First-principles data

monolayer H-WTe2 on a polar CuInP2S6 monolayer, √3×√3 on 1×1 cells, rotated by 30°, the polar layer strained to fit, as the polar layer's dipole switches from away from H-WTe2 to toward it
functional: HSE06 on r2SCAN+rVV10 geometries
remark: not checked against measurements
change in the valence band offset (H-WTe2's edge minus the polar layer's): -0.588 eV
change in the conduction band offset (H-WTe2's edge minus the polar layer's): -0.652 eV
change in the mean electrostatic potential at H-WTe2's atoms relative to the polar layer's: 0.600 V